* gas-phase addition pathway from MoO2Cl2 + SiH4 to Mo(SiH3O)(OH)Cl2: transition-state theory with Eckart tunneling on PW6B95-D3(BJ)//ωB97X-D3(BJ) (remark: not checked against measurements; needs a change of spin, so may be far slower; may be far slower at low pressure; a path in another spin may be far faster) log10 of the rate constant in cm³ molecule⁻¹ s⁻¹ (100 °C, singlet path, high-pressure limit) -35.5, log10 of the rate constant in cm³ molecule⁻¹ s⁻¹ (200 °C, singlet path, high-pressure limit) -31.0, log10 of the rate constant in cm³ molecule⁻¹ s⁻¹ (300 °C, singlet path, high-pressure limit) -28.0, log10 of the rate constant in cm³ molecule⁻¹ s⁻¹ (400 °C, singlet path, high-pressure limit) -25.8
* InGaZnO4 in the amorphous phase, In atom (neighbours O at 2.15, 2.15, 2.19, 2.19, 2.23 and 2.24 Å; nearest metal Ga at 2.96 Å; 4.83 Å from the defect) at an O vacancy (charge +1; the missing O was bonded to 1 In, 1 Ga and 1 Zn; nearest metals Ga at 1.7 Å, Zn at 2.1 Å, In at 2.2 Å, Zn at 2.8 Å and Zn at 3.0 Å): HSE06 on r2SCAN geometries (remark: a learned potential made the glass; this form is never the stable one in HSE06) net s spin on the atom (in its PAW sphere) 0.001 electrons, net p spin on the atom (in its PAW sphere) 0.001 electrons, net d spin on the atom (in its PAW sphere) 0.001 electrons
* surface reaction SiF3N(CH3)2(ad) → N(CH3)2(ad) + SiF3(ad) on Si-terminated TiSi2(021) (C49 phase, axis order a < c < b): rev-vdW-DF2 (remark: not checked against measurements) reaction energy (each species adsorbed separately) -0.71 eV
* anatase TiO2 supercell of 8 formula units with 2 In substituting for Ti and 2 F for O, lowest arrangement found, stress-free, space group P-421m: r2SCAN+rVV10 (remark: not checked against measurements) mean bond length of Ti 1.939 Å, shortest bond of Ti 1.847 Å, effective coordination number of Ti 5.9, largest displacement of Ti from its ideal site 0.21 Å, mean bond length of In 2.104 Å, shortest bond of In 2.047 Å